Simulation summary

DFT-LDA predicts that antifluorite Mg2Si (uniaxially strained by +1.2% along [001]) has a lowest optical-branch frequency at the BZ center (negative for an imaginary mode) of 263.8 1/cm.
r²SCAN gives ordered Cd0.8Hg0.2Se0.2Te0.8 (I-4) (uniaxially strained by +1.2% along [110]) a lowest optical-branch frequency at the BZ center (negative for an imaginary mode) of 31.88 1/cm.
MACE-MPA-0 (machine-learned potential) gives LaNbS4 (I4_1/a) a lowest optical-branch frequency at the BZ center (negative for an imaginary mode) of 59.07 1/cm.
SevenNet-l3i5 (machine-learned potential) predicts that Ti2CoAl (F-43m) has a lowest optical-branch frequency at the BZ center (negative for an imaginary mode) of 88.59 1/cm.
N12 predicts that Be4Se3O (P-43m) has a lowest optical-branch frequency at the BZ center (negative for an imaginary mode) of 152.4 1/cm, an orientationally averaged electronic relative permittivity εr,∞ of 5.884, an isotropically averaged refractive index n(λ → ∞) of 2.426 and an extraordinary minus ordinary refractive index of 0.000.
HSEsol gives V2In (I4/mmm) a lowest optical-branch frequency at the BZ center (negative for an imaginary mode) of 170.2 1/cm.
PET-OMAD-S (machine-learned potential) gives MgTaGe (P4/nmm) a lowest optical-branch frequency at the BZ center (negative for an imaginary mode) of 119.5 1/cm.
LC-ωPBE gives ordered Na1.5Rb0.5AgBi (Pm) a lowest optical-branch frequency at the BZ center (negative for an imaginary mode) of 47.00 1/cm.
GGA-PBEsol predicts that TaRuP (F-43m) has a lowest optical-branch frequency at the BZ center (negative for an imaginary mode) of 221.0 1/cm, an orientationally averaged electronic relative permittivity εr,∞ of 19.07, a κl,avg (300 K) of 37.82 W/m·K, an average κL at 300 K (isotopically pure) of 38.88 W/m·K, an isotropically averaged refractive index n(λ → ∞) of 4.367 and an extraordinary minus ordinary refractive index of 0.000.
PET-OMat-S (machine-learned potential) predicts that stannite-type Cu2CoSnS4 (remark: not the ground state) has a lowest optical-branch frequency at the BZ center (negative for an imaginary mode) of 84.24 1/cm.
PBEsol+D3(BJ) predicts that NaH2N (P-42_1m) ((001) in-plane biaxial strain of -0.5%) has a lowest optical-branch frequency at the BZ center (negative for an imaginary mode) of 159.9 1/cm.
r²SCAN predicts that ordered Hg0.5Zn0.5Se0.75Te0.25 (Pm) (keeping the Cd2Zn2Se3Te lattice) has a lowest optical-branch frequency at the BZ center (negative for an imaginary mode) of 13.00 1/cm.
PET-OMat-S (machine-learned potential) predicts that ZrNb3C3 (R3m) (at a pressure of 1.5 GPa) has a lowest optical-branch frequency at the BZ center (negative for an imaginary mode) of 85.61 1/cm.
GGA-PBEsol gives Fe4Co5 (I4/mmm) (keeping the Fe4Pd5 lattice) a lowest optical-branch frequency at the BZ center (negative for an imaginary mode) of 92.90 1/cm.
GGA-PBEsol gives MoSi2-type Ti2Pd a lowest optical-branch frequency at the BZ center (negative for an imaginary mode) of 158.1 1/cm.
r²SCAN gives ZrNbF6 (Fm-3m) (remark: doubtful: the cells may be in different spin or electronic states, so their differences needn't come from the stated change) a lowest optical-branch frequency at the BZ center (negative for an imaginary mode) of 71.79 1/cm.
r²SCAN predicts that Rh2In3 (P-3m1) (uniaxial [0001] strain of -2.4%, laterally clamped) has a lowest optical-branch frequency at the BZ center (negative for an imaginary mode) of 106.1 1/cm.
GGA-PBEsol gives Mn2CoGa (F-43m) ((001) in-plane biaxial strain of +1.2%) (remark: doubtful) a lowest optical-branch frequency at the BZ center (negative for an imaginary mode) of 215.7 1/cm.
GGA-PBEsol predicts that MoNi (P4/nmm) has a lowest optical-branch frequency at the BZ center (negative for an imaginary mode) of 53.87 1/cm.
HSE gives TaPd (P4/mmm) a lowest optical-branch frequency at the BZ center (negative for an imaginary mode) of 124.4 1/cm.
HSE06+D3(BJ) predicts that ZrTe2 (R-3m) (ε_biax = +1% in the (0001) plane, all other strains zero) has a lowest optical-branch frequency at the BZ center (negative for an imaginary mode) of 104.9 1/cm.
r²SCAN gives Cu2SnGeP4 (I-4) a lowest optical-branch frequency at the BZ center (negative for an imaginary mode) of 98.74 1/cm.
GGA-PBEsol predicts that Ni8Sn (I4/mmm) ((001) in-plane biaxial strain of +3%) has a lowest optical-branch frequency at the BZ center (negative for an imaginary mode) of 121.3 1/cm.
PET-OMat-S+D3(BJ) (machine-learned potential) gives ZnIn3SbTe4 (P1) a lowest optical-branch frequency at the BZ center (negative for an imaginary mode) of 49.27 1/cm.
GGA-PBEsol gives In4As2NP (Cm) a lowest optical-branch frequency at the BZ center (negative for an imaginary mode) of 31.64 1/cm.
r²SCAN predicts that Mg2Y6Ga3Si (I4mm) ((001) in-plane biaxial strain of -2.4%) has a lowest optical-branch frequency at the BZ center (negative for an imaginary mode) of 78.53 1/cm.
PET-OMat-S (machine-learned potential) gives ordered W0.5Mo0.5Ru (P4/mmm) a lowest optical-branch frequency at the BZ center (negative for an imaginary mode) of 110.4 1/cm.
GGA-PBEsol predicts that CaSc2ZrO6 (R3) (at 7.5 GPa) has a lowest optical-branch frequency at the BZ center (negative for an imaginary mode) of 184.3 1/cm, an orientationally averaged electronic relative permittivity εr,∞ of 4.589, an isotropically averaged refractive index n(λ → ∞) of 2.142 and an extraordinary minus ordinary refractive index of -0.082.
GGA-PBEsol predicts that NaZnAsO4 (I-4) (uniaxially strained by -1% along [100]) has a lowest optical-branch frequency at the BZ center (negative for an imaginary mode) of 115.2 1/cm, an orientationally averaged electronic relative permittivity εr,∞ of 2.947 and an isotropically averaged refractive index n(λ → ∞) of 1.717.
GFN1-xTB (tight binding) gives Si2CN4 (Aea2) (uniaxially strained by +2.4% along [100]) a lowest optical-branch frequency at the BZ center (negative for an imaginary mode) of 126.7 1/cm.
GGA-PBEsol predicts that Y3InN (Pm-3m) (+2.25% biaxial strain in the (001) plane) has a lowest optical-branch frequency at the BZ center (negative for an imaginary mode) of 104.2 1/cm, a phonon-induced electrical resistivity parallel to the basal plane at 300 K of 25.44 μΩ cm, an e-ph resistivity at 300 K (I ∥ c) of 26.00 μΩ cm, an e-ph coupling constant of 0.208 and an electron MFP at 300 K of 9.716 nm.
vdW-DF2 predicts that RuNiCuGa (F-43m) has a lowest optical-branch frequency at the BZ center (negative for an imaginary mode) of 144.9 1/cm.